Simulation summary

## low-density non-crystalline InGaZnO4 (mass density 5.53 g/cm³), O atom (neighbours Ga at 1.88 Å (which has 4 O), Zn at 1.91 Å (5 O), In at 2.06 Å (5 O); 2.45 Å from the defect) at an O vacancy holding one H (charge -1; as H on metal; the missing O was bonded to 1 In, 1 Ga and 2 Zn; nearest metals Zn at 1.9 Å, Ga at 1.9 Å, In at 2.3 Å, Zn at 2.4 Å and Ga at 3.5 Å)
HSE06 ΔSCF on r2SCAN geometries results
remark: not checked against measurements; a learned potential made the glass; it may ionize in a larger cell; metals trap two of the electrons, and in HSE06 such forms are almost never as stable as charge +1; without the cell's charged background, about 0.2 eV higher per unit of positive charge
O 1s XPS binding energy shift vs. the mean over O atoms in the defect-free film: -0.50 eV

## CH3-terminated α-cristobalite SiO2(101) (4.9 Si-CH3/nm²), O atom (in O3; bonded to 2 O) of reacted O3 (turned into CH3O3 (with CH3 from the slab, on Si)), surface concentration Γ = 0.61 nm⁻²
HSE06 ΔSCF on r2SCAN+rVV10 geometries results
remark: not checked against measurements; other products may be lower; less sure, as electrons probably drifted into a level that the hole pulls down
core-level O 1s binding-energy shift (relative to O bonded to 2 O in gaseous O3): -7.36 eV